First-principles data

Compound	Case	Functional	Remark	Result
bare InP(111)A(2×2) slab	reaction Si2H6(g) → SiH3* + SiH3* (dissociative adsorption; SiH3 goes to the In atom and SiH3 to the P atom) at two bonded surface atoms (bare In and bare P), 1.80 nm² cell	rev-vdW-DF2//r2SCAN+rVV10	r2SCAN+rVV10 missed its lab check on barriers	activation barrier from the adsorbed state 1.34 eV; energy of the transition state above the separated reactants 1.00 eV; barrier for the reverse reaction 1.36 eV; effective energy barrier (largest climb from any state to any later state on the path) 1.34 eV
bare (110) surface of rutile GeO2	etch step *Ge + *OH + HCl(g) → *Ge-Cl + H2O(g) (HCl turning OH into H2O; once the site has reacted with 1 HCl), 1.07 nm² cell	HSE06-D3(BJ)//r2SCAN+rVV10	not checked against measurements; sensitive to the slab's thickness	energy barrier from the adsorbed reactants to the transition state 0.12 eV; ΔETS vs. isolated reactants -0.43 eV; reverse barrier from the adsorbed products 0.21 eV
clean (10-10)-oriented GaN surface	reaction Mg(C5H5)2(g) → MgC5H5* + C5H5* (dissociative adsorption; MgC5H5 goes to the N atom and C5H5 to the Ga atom) at two top atoms that face each other across a trough (bare Ga and bare N), 1.32 nm² cell	ωB97M-V//r2SCAN+rVV10	r2SCAN+rVV10 missed its lab check on barriers; a higher saddle may lie on the way; a lower path may exist; crowded by its periodic images; the saddle covers only a later part of the step	ΔE‡ (from the start of the path) 0.36 eV; energy of the transition state above the separated reactants -2.40 eV
Ge(100)-(2×1), with one OH and one H on each dimer, and every OH on the same side of the row	reaction O-H* + SiH(NMe2)3 → O-SiH(NMe2)2* + HNMe2 (first ligand exchange), 1.28 nm² cell	ωB97M-V//r2SCAN+rVV10	r2SCAN+rVV10 missed its lab check on barriers	activation barrier from the adsorbed state 0.68 eV; energy of the transition state above the separated reactants -0.16 eV; reverse barrier from the adsorbed products 1.07 eV; overall reaction barrier, maximum energy rise from any state to a subsequent state, including product desorption 0.68 eV